Calculated properties

Calculations on a two-dimensional structure of BiSbSe3 (εxx = +2%, other strain components zero, x ∥ shortest lattice vector) with HSE06@PBE (remark: doubtful) yield an E_vac − E_VBM of 6.03 eV.